Computed values

GaIrTi (P6₃/mmc) / DFT-PBE / shear modulus: 46.6 GPa / Young's modulus: 129 GPa
Co₂HoSi₂ (I4/mmm) / DFT-PBE / shear modulus: 96 GPa / Young's modulus: 237 GPa